{"formula": "Ca2YZn3", "sg": "P4/mmm", "case": "(110) surface, 7.6 Å film", "xc": "PET-OMAD-S (machine-learned potential)", "surface energy [J/m2]": 0.77}
{"formula": "Zr2Nb2Pd", "sg": "I4/mmm", "case": "(101) surface, 13.1 Å thick layer", "xc": "PBEsol", "surface energy [J/m2]": 2.34}
{"formula": "TiMo2Ga2", "sg": "P4/mbm", "case": "(100) surface, 10.0 Å film", "xc": "HSE06", "remark": "doubtful: it includes the strain energy of another functional's geometry", "surface energy [J/m2]": 2.92}
{"formula": "RhCo", "sg": "P4mm", "case": "(110) surface, 5.5 Å thick layer", "xc": "HSE06", "remark": "doubtful: it includes the strain energy of another functional's geometry", "surface energy [J/m2]": 1.90}
{"formula": "Ta3WMn2", "sg": "P4/mmm", "case": "(110) surface, 8.7 Å thick layer", "xc": "r²SCAN", "surface energy [J/m2]": 3.12}
{"formula": "Ni3Cu4", "sg": "C2/m", "case": "(100) surface, 10.8 Å film", "xc": "PBEsol", "surface energy [J/m2]": 2.38}
{"formula": "Sr5Ga2", "sg": "C2/c", "case": "(001) surface, 4.0 Å film", "xc": "r²SCAN", "surface energy [J/m2]": 0.50}
{"formula": "LaRhPdSbAs", "sg": "P4/nmm", "case": "(100) surface, 8.9 Å thick layer", "xc": "SevenNet-0 (machine-learned potential)", "surface energy [J/m2]": 0.71}
{"formula": "InBiS2", "sg": "C2/m", "case": "(010) surface, 5.6 Å film", "xc": "HSE06", "remark": "doubtful: it includes the strain energy of another functional's geometry", "surface energy [J/m2]": 0.29}
{"formula": "matlockite-type BaFCl", "sg": "P4/nmm", "case": "(100) surface, 6.5 Å film", "xc": "SevenNet-l3i5 (machine-learned potential)", "surface energy [J/m2]": 0.39}
{"formula": "Pt2B", "sg": "Fddd", "case": "(010) surface, 8.6 Å thick layer", "xc": "PET-MAD-S 1.6 (machine-learned potential)", "surface energy [J/m2]": 1.61}
{"formula": "InMnF3", "sg": "Ama2", "case": "(100) surface, 4.1 Å film", "xc": "r²SCAN", "remark": "not the ground state", "surface energy [J/m2]": 0.25}
{"formula": "Hg2Zn3SeTe4", "sg": "R3m", "case": "(11-20) surface, 4.4 Å thick layer", "xc": "r²SCAN", "surface energy [J/m2]": 0.19}
{"formula": "Ru3Pt5", "sg": "P4/mmm", "case": "(110) surface, 9.6 Å thick layer", "xc": "HSE06", "remark": "doubtful: it includes the strain energy of another functional's geometry", "surface energy [J/m2]": 2.50}
{"formula": "Mg3MnO4", "sg": "I4/mmm", "case": "(100) surface, 4.3 Å thick layer", "xc": "BEEF-vdW", "remark": "not the ground state; doubtful: it includes the strain energy of another functional's geometry", "surface energy [J/m2]": 0.77}
{"formula": "Nb3Ni2", "sg": "I4/mmm", "case": "(110) surface, 9.0 Å thick layer", "xc": "MACE-MPA-0 (machine-learned potential)", "surface energy [J/m2]": 2.04}